According to r2SCAN ΔSCF on r2SCAN+rVV10 geometries, a surface Ru atom (bonded to 6 Al and 4 Ru, and to 3 C of the adsorbate; 0.2 Å above the adsorbate-free surface's top heavy atom) beside reacted MgCp2 (split into C5H5Mg (on Al and Ru) and C5H5 (on Ru)) on bare RuAl(110) (coverage 1.00 per nm²) (remark: its lab check passed, but had no case like this; other products may be lower) has a core-level Ru 3d5/2 binding-energy shift (relative to the substrate's own line) of 0.64 eV, an initial-state part of the Ru 3d5/2 shift (relative to the substrate's own line) of 0.53 eV and a final-state (screening) part of the Ru 3d5/2 shift (relative to the substrate's own line) of 0.11 eV. At the HSE06 level, a gallium-for-titanium substitution (Ga_Ti) in rutile TiO2 (P4_2/mnm, #136) (charge 0, spin 1/2, about C1 symmetry, nucleus: Ga with 6 O at 1.93 to 2.04 Å, part of the defect, 2.04 Å from the atom with the most spin) (remark: the isotropic part lacks core polarization) shows a principal ⁶⁹Ga hyperfine value (smallest in size) of -53.2 MHz, a principal ⁶⁹Ga hyperfine value (middle in size) of -53.4 MHz and a principal ⁶⁹Ga hyperfine value (largest in size) of -55.6 MHz. According to ωB97M-V//ωB97X-D3(BJ), gaseous WH2(SiH3)Cp (remark: a ground state's spin is unsure; strong spin-orbit coupling is left out) has an energy of the singlet relative to the triplet of 11.1 kJ/mol. According to LAK on r2SCAN geometries, an In atom (bonded to 6 O and 1 H; to 6 O without the defect; 1.98 Å from the defect) at interstitial H (charge -1; as H on metal; nearest metals Zn at 1.8 Å, In at 2.0 Å, Zn at 2.1 Å, Ga at 3.1 Å and Ga at 3.4 Å) in non-crystalline InGaZnO4 formed by cooling at 3 kelvin per picosecond (remark: such values missed their lab check, which had only other elements; a learned potential made the glass; usually not the lowest form at this charge; includes a lasting rearrangement of the glass; the sign means little, as η is near 1) has a quadrupole coupling C_Q of ¹¹⁵In of -141 MHz. According to HSE06 on r2SCAN+rVV10 geometries, rutile TiO2 with 1 Ti replaced by C in a supercell of 8 formula units (stress-free, space group Cm) (remark: not checked against measurements) has a calculated band gap of 3.75 eV. At the PBEsol level, vanadium (V, which isn't a vacancy) on Mo's site in Mo (Im-3m) (remark: this method missed its lab check) shows a relaxation volume of -2.4 Å³, a slope of the formation energy with tensile biaxial strain in the (110) plane of 46 meV/% and a slope of the formation energy with tensile strain under uniaxial stress along [100] of 20 meV/%. At the PBEsol on r2SCAN geometries level, aluminum interstitial in amorphous Nb2O5 (charge +3, mean over cells) (remark: not checked against measurements; a learned potential made the glass) shows a barrier to migrate 10 Å from its lowest site of 1.94 eV. At the r2SCAN ΔSCF on r2SCAN+rVV10 geometries level, an N atom (bonded to 2 C and Zr; accepting an H bond from O) of intact adsorbed Zr(NMe2)4 on HfO2 (amorphous, 6.7 surface OH per nm²) (coverage 0.84 per nm²) (remark: not checked against measurements; one small patch, and a learned potential made the glass; at best metastable, as a reacted form is lower; a bond of the surface opens) shows a core-level N 1s binding-energy shift (relative to N bonded to 2 C and Zr in gaseous Zr(NMe2)4) of -0.25 eV, an initial-state part of the N 1s shift (relative to N bonded to 2 C and Zr in gaseous Zr(NMe2)4) of 0.61 eV and a final-state (screening) part of the N 1s shift (relative to N bonded to 2 C and Zr in gaseous Zr(NMe2)4) of -0.86 eV. According to RPBE//r2SCAN+rVV10, the reaction N(surface) + 1/2 O2(g) → O(surface) + 1/2 N2(g) on initially bare cubic TaN(100), after replacing 2.6 N per nm² by O (0.77 nm² cell) (remark: not checked against measurements; a rebuilt layer, which a real surface needn't reach; r2SCAN+rVV10's magnetism here may be an artefact; the starting surface has a lower form) has a mean reaction energy (from zero up to this coverage) of -3.24 eV. According to CCSD(T)//PBE0-D3(BJ), the gas-phase reaction Si(nPr)(OMe)3 + NH3 → Si(nPr)(NH2)(OMe)2 + MeOH (remark: not checked against measurements) has a reaction enthalpy at 298 K of 49.9 kJ/mol. According to rev-vdW-DF2//r2SCAN+rVV10, the etch step *OH + *OH → *O + H2O(g) (H2O forming from OH and a neighbouring OH; once the site has reacted with 2 HBr) on pristine tetragonal SrTiO3(001) with SrO termination (1.21 nm² cell) (remark: not checked against measurements; the initial surface may have a lower form; the product is barely a minimum) has a reaction energy (to the adsorbed products, before desorption) of 0.35 eV. According to r²SCAN, trivalent Si center back-bonded to two Si atoms and one O atom near the Si(001)/SiO2 interface (1.2 Å into the Si from interface 1, total charge 0, reaction: Si-H + H′2 → Si-H′ + HH′) (remark: one path at one site in one model; only H's modes are counted; the same calculation in HSE06 missed its lab check) has a zero-point correction to the forward barrier (with hydrogen) of 0.028 eV, a zero-point correction to the forward barrier (with deuterium) of 0.020 eV, a zero-point correction to the reverse barrier (with hydrogen) of -0.060 eV, a zero-point correction to the reverse barrier (with deuterium) of -0.042 eV, a zero-point correction to the reaction energy (with hydrogen) of 0.088 eV and a zero-point correction to the reaction energy (with deuterium) of 0.062 eV. According to HSE06, ZrO2 in the polar orthorhombic Pca2_1 structure with Nb replacing 12.5% of the cations and 3.12% of the cation sites left empty for charge compensation (stress-free, one quasi-random Zr27Nb4O64 cell) has a mean static permittivity (at fixed strain) of 27.5, a static permittivity along the long axis a (at fixed strain) of 22.6, a static permittivity along b (at fixed strain) of 28.4 and a static permittivity along the polar axis c (at fixed strain) of 31.7. At the optB88-vdW//rev-vdW-DF2 level, PH3(ads) → PH2(ads) + H(ads) on RhAl(110) with mixed Al/Rh termination (remark: not checked against measurements) shows a reaction energy (each species adsorbed separately) of -0.49 eV. According to binary-encounter-Bethe (BEB) theory on Hartree-Fock orbitals with an ωB97M-V threshold, gaseous LaCl2(SH) (name: dichloro(sulfanyl)lanthanum) (remark: not checked against measurements; Hartree-Fock's electronic state may differ from DFT's) has a total electron-impact ionization cross section at 70 eV of 15.2 Å², a total electron-impact ionization cross section at 100 eV of 14.4 Å², a total electron-impact ionization cross section at 200 eV of 11.0 Å², a total electron-impact ionization cross section at 500 eV of 6.22 Å² and a total electron-impact ionization cross section at 1000 eV of 3.71 Å². According to ωB97M-V//ωB97X-D3(BJ), dissociative electron ionisation of isolated Co(O2CH)2 (products: Co(O2CH), rearranged O2CH⁺, 2 e⁻) (remark: not checked against measurements) has a thermochemical threshold energy at 0 K of 12.30 eV.